clean Pt(111), one impact of a neutral 4 eV Xe atom, impact at 45° to the surface normal on a slab at 0 K, incoming line at perpendicular distances of 0.92 and 1.05 Å from two uppermost Pt atoms by r2SCAN molecular dynamics (remark: one trajectory, not a mean) => maximum xenon penetration past the outermost surface atom (negative if short of it) -2.06 Å, shortest distance reached between the projectile and any platinum atom 2.24 Å, maximum recoil energy of any Pt target atom 0.98 eV